| Crystal | Case | Functional | Remark | Mean energy of the majority-spin Mo d level in the conduction band (above the valence band edge) [eV] | Bottom of the majority-spin Mo d level in the conduction band (above the valence band edge) [eV] | Top of the majority-spin Mo d level in the conduction band (above the valence band edge) [eV] | Filling of the majority-spin Mo d level in the conduction band [%] | Share on Mo of the majority-spin Mo d level in the conduction band [%] |
|---|---|---|---|---|---|---|---|---|
| monoclinic β-Ga2O3 (C2/m) with 4.17% of the Ga atoms replaced by Mo (1.6×10²¹ cm⁻³) | periodic supercell, dopant charge state q = 0, site next to 6 O, undoped r2SCAN cell parameters, SOC not included | HSE06 on r²SCAN geometries | not checked against measurements | 7.76 | 7.67 | 7.84 | 0.0 | 36 |